Within HSE06, IrRh6In (space group No. 123) (+3% [001] uniaxial strain, lateral dimensions fixed) is found to have a density of states N(E) averaged over approximately EF ± 0.2 eV of 0.606 states/eV per atom.

Within PBEsol, molybdenum(III) bromide (space group No. 221) (remark: not the ground state; doubtful) is found to have a density of states N(E) averaged over approximately EF ± 0.2 eV of 1.084 states/eV per atom, an avg. Fermi velocity vF of 2.622 10⁵ m/s and a maximum spin magnetic moment on a single atom of 1.964 μB.

Within TPSS, Bi2AsSeCl (space group I-4m2) (at 0.5 GPa) is found to have a density of states N(E) averaged over approximately EF ± 0.2 eV of 0.096 states/eV per atom.

ZrTa3Pt2Ge4 (space group No. 8) (uniaxially strained by +0.5% along [001]) was studied in PBEsol, where its density of states N(E) averaged over approximately EF ± 0.2 eV equals 0.377 states/eV per atom, its strain energy per atom equals 0.072 meV atom⁻¹ and its axial stress under uniaxial loading (tensile positive) equals 0.423 GPa.